Formula, Case, Method, Remark, Stable charge across the gap of 4H-SiC [e]
"F added to a Si dangling bond backed by two C and one N, near the interface between nitrided SiO2 and the (11-20) face of 4H-SiC", "0.7 Å from interface 2, 4H-SiC side", r2SCAN, one site in one model; shallow levels aren't counted; a lower structure may be missing, 0.00